Calculated properties

B3LYP-D4/C-PCM predicts that OH⁻ attack on a Ga(OH)2(H2O)-AsH2 cluster representing GaAs with Ga–As bond rupture in aqueous medium (hydrolysis in 1 M etchant with 6 extra explicit solvent waters) (remark: this method missed its lab check; rough, as its top isn't a saddle; the metal has fewer neighbors than in many solids, so may react far more easily than its film; the metal may hold too few waters; ωB97M-V's barriers on metals are below measured ones) has a Gibbs free energy at 25 °C of the upper point relative to the lower point (points taken from the ωB97M-V barrier) of 88.1 kJ mol⁻¹.

B3LYP-D4/C-PCM predicts that the aqueous cleavage of the Hf-O bond of Hf(OH)3-OTi(OH)3 (a cluster model of doped or mixed HfO2) by HF2⁻ (1 M etchant, 3 more waters treated explicitly, bond from the metal to the incoming group forms first) (remark: this method missed its lab check; another path, with a much lower barrier, may be taken instead; the metal has fewer neighbors than in many solids, so may react far more easily than its film; the metal may hold too few waters; ωB97M-V's barriers on metals are below measured ones; forms with a further bridge, which can be much lower, were left out) has a Gibbs free energy at 25 °C of the upper point relative to the lower point (points taken from the ωB97M-V barrier) of 62.6 kJ mol⁻¹.

B3LYP-D4/C-PCM gives aqueous hydrolysis of the silicon–nitrogen bond by H2O in silicon nitride modeled as the Si(NH2)2F-NHSiH3 cluster (pure water, 6 explicit water molecules added, via the associative pathway) (remark: this method missed its lab check; ωB97M-V's Si-N barriers are far below those from measured etch rates) a Gibbs free energy at 25 °C of the upper point relative to the lower point (points taken from the ωB97M-V barrier) of 53.7 kJ mol⁻¹.

B3LYP-D4/C-PCM gives HF-induced Si–C bond scission in Si(OH)F2–CH3 (low-k OSG cluster model) in water (associative attack at 1 molar etchant, with 3 more water molecules included explicitly) (remark: this method missed its lab check) a Gibbs free energy at 25 °C of the upper point relative to the lower point (points taken from the ωB97M-V barrier) of 160.7 kJ mol⁻¹.

B3LYP-D4/C-PCM predicts that the aqueous cleavage of the Si-O bond of Si(OSiH3)(OH)2-OSiH3 (a cluster model of SiO2) by HF with H3O⁺ (3 further explicit waters, etchant at 1 mol/L, its parts already together, associative path) (remark: this method missed its lab check) has a Gibbs free energy at 25 °C of the upper point relative to the lower point (points taken from the ωB97M-V barrier) of 75.0 kJ mol⁻¹.

B3LYP-D4/C-PCM gives the aqueous cleavage of the Si-Ge bond of Si(OSiH3)(GeH3)2-GeH3 (a cluster model of SiGe under its native oxide) by F⁻ (3 further explicit waters, etchant at 1 mol/L, associative path) (remark: this method missed its lab check; ωB97M-V's barriers for Ge and SiGe are far above those from measured etch rates) a Gibbs free energy at 25 °C of the upper point relative to the lower point (points taken from the ωB97M-V barrier) of 77.5 kJ mol⁻¹.

B3LYP-D4/C-PCM gives the aqueous cleavage of the Si-O bond of Si(OSi(OH)3)2(OH)-OSi(OH)3 (a cluster model of SiO2) by HF (3 further explicit waters, etchant at 1 mol/L, associative path) (remark: this method missed its lab check) a Gibbs free energy at 25 °C of the upper point relative to the lower point (points taken from the ωB97M-V barrier) of 50.6 kJ mol⁻¹.

B3LYP-D4/C-PCM gives the aqueous cleavage of the Si-O bond of Si(OH)-O at a corner of the prism Si6O9, on the edge between its two triangles, whose other corners bear H (a cluster model of SiO2) by water (helped by H3PO4) (associative attack at 1 molar etchant, with 3 more water molecules included explicitly) (remark: this method missed its lab check) a Gibbs free energy at 25 °C of the upper point relative to the lower point (points taken from the ωB97M-V barrier) of 88.6 kJ mol⁻¹.

B3LYP-D4/C-PCM gives the aqueous cleavage of the Hf-N bond of Hf(NH2)3-NHHf(NH2)3 (a cluster model of a nitrogen-rich nitride of Hf) by F⁻ (1 M etchant, 3 more waters treated explicitly, bond from the metal to the incoming group forms first) (remark: this method missed its lab check; the metal has fewer neighbors than in many solids, so may react far more easily than its film; the metal may hold too few waters; ωB97M-V's barriers on metals are below measured ones; forms with a further bridge, which can be much lower, were left out) a Gibbs free energy at 25 °C of the upper point relative to the lower point (points taken from the ωB97M-V barrier) of 29.6 kJ mol⁻¹.

B3LYP-D4/C-PCM predicts that the aqueous oxidation of the Si-Si bond of Si(AsH2)(SiH3)(OH)-SiH3 (a cluster model of silicon with arsenic) by HO2⁻ (3 more waters included explicitly, 1 mol dm⁻³ etchant, oxidation proceeds stepwise) (remark: this method missed its lab check) has a Gibbs free energy at 25 °C of the upper point relative to the lower point (points taken from the ωB97M-V barrier) of 46.7 kJ mol⁻¹.

B3LYP-D4/C-PCM predicts that the aqueous cleavage of the Si-O bond of SiH-O at a corner of the cage Si4O6, whose other corners bear H (a cluster model of hydrogen silsesquioxane) by HF with H3O⁺ (associative route in 1 M pre-associated etchant with 3 extra explicit solvent waters) (remark: this method missed its lab check) has a Gibbs free energy at 25 °C of the upper point relative to the lower point (points taken from the ωB97M-V barrier) of 38.6 kJ mol⁻¹.

B3LYP-D4/C-PCM gives aqueous-phase Si–N bond breaking by NH3 in silicon nitride modeled by the Si(NHSiH3)2F-NHSiH3 cluster (associative attack at 1 molar etchant, with 3 more water molecules included explicitly) (remark: this method missed its lab check; ωB97M-V's Si-N barriers are far below those from measured etch rates) a Gibbs free energy at 25 °C of the upper point relative to the lower point (points taken from the ωB97M-V barrier) of 96.0 kJ mol⁻¹.